| compound | symmetry | method | electronic density of states N(E_F) with SO coupling [per eV per atom] | atomization energy per atom with SOC [eV per atom] |
|---|---|---|---|---|
| tetragonal Nb2 Ni1 Pt9 | P4/mmm | DFT (r2SCAN) | 0.49 | 5.80 |